Simulation summary

We ran PBEsol+SOC on Co3Si [I4/mmm] and found that its magnetic moment is 0.65 Bohr magnetons per atom.